DFT results

Q: What does r2SCAN+rVV10 with HSE06 band edges give for SnSe on PtTeS (remark: unreliable, as it has next to no gap)?
A: The barrier height for electrons going from PtTeS to SnSe is 1.25 eV.

Task: estimate the r2SCAN+rVV10 with HSE06 band edges result for SnSe2 on GaS.
Answer: barrier height for electrons going from GaS to SnSe₂ -1.53 eV

Q: What does r2SCAN+rVV10 with HSE06 band edges give for a bilayer with MoS₂ on top of GeH?
A: The barrier height for electrons going from GeH to MoS₂ is -1.02 eV.

Q: What does r2SCAN+rVV10 with HSE06 band edges give for Mo0.5W0.5Te2 on InSe?
A: The barrier height for electrons going from InSe to Mo₀.₅W₀.₅Te₂ is 0.390 eV.